Calculated properties

Calculations on ordered Sc$_{0.6}$Al$_{0.4}$N in I4/mmm with DFT-r2SCAN yield a lowest optical phonon at the zone centre (negative if imaginary) of 83.40 cm⁻¹.
With DFT-r2SCAN, we obtain for AgSn$_{2}$Te$_{3}$ in Immm a lowest optical phonon at the zone centre (negative if imaginary) of 39.18 cm⁻¹.
Calculations on Ba$_{2}$NaAuO$_{4}$ in P4/mmm with DFT-PBEsol yield a lowest optical phonon at the zone centre (negative if imaginary) of 65.57 cm⁻¹, a mean electronic relative permittivity of 4.366 and a long-wavelength refractive index (mean over directions) of 2.090.
With AM05, we obtain for TaCr$_{2}$Mn in F-43m (+2.4% biaxial strain in the (111) plane) a lowest optical phonon at the zone centre (negative if imaginary) of 211.6 cm⁻¹.
Calculations on In$_{2}$NP in P3m1 (-0.75% biaxial strain in the (0001) plane) with DFT-PBEsol yield a lowest optical phonon at the zone centre (negative if imaginary) of 38.72 cm⁻¹.
With DFT-HSE06, we obtain for Co3PtN in Pm-3m (+1% biaxial strain in the (001) plane) a lowest optical phonon at the zone centre (negative if imaginary) of 140.9 cm⁻¹.
Calculations on Al3SbS4Se2 in Cm with DFT-HSE06 yield a lowest optical phonon at the zone centre (negative if imaginary) of 45.53 cm⁻¹.
With HSEsol, we obtain for Sc2ZnAl in P4/mmm a lowest optical phonon at the zone centre (negative if imaginary) of 157.3 cm⁻¹.